compound, space group, functional, lowest optical phonon at the zone centre (negative if imaginary) [cm⁻¹]
orthorhombic Ir4AgCu, Amm2, GGA-PBEsol, 78.97